* amorphous InGaZnO4 of low density (5.53 g/cm³), In atom (neighbours O at 2.05, 2.18, 2.20 and 2.31 Å; nearest metal Zn at 3.04 Å; 1.93 Å from the defect) with the most spin in its sphere at an O vacancy with one H 2.4 Å away (charge 0; as H on metal; the missing O was bonded to 2 In and 1 Zn; the metals nearest to the vacant site are In at 1.9 Å, In at 2.3 Å, Zn at 2.4 Å, In at 3.2 Å and Zn at 3.3 Å): HSE06 on r2SCAN geometries (remark: not checked against measurements; a learned potential made the glass; this method's Ga and In couplings were 30 to 70% too small in two measured radicals; the isotropic part lacks core polarization; this form is never the stable one in HSE06) isotropic ¹¹⁵In hyperfine coupling 4894 MHz, principal ¹¹⁵In hyperfine value (smallest in size) 4786 MHz, principal ¹¹⁵In hyperfine value (middle in size) 4789 MHz, principal ¹¹⁵In hyperfine value (largest in size) 5107 MHz